Within r²SCAN, TiO2 in Pmmn (no spin) is found to have a crystallographic density Dx of 3.86 g/cm³ and an atomization energy per atom of 6.72 eV per atom. Experiment gives TiO2 (phase not stated) a cohesive energy of 6.45 eV per atom (heats of formation). Experiment gives TiO2 (tetragonal 4/mmm) a density of 4250 kg/m³ (single crystal).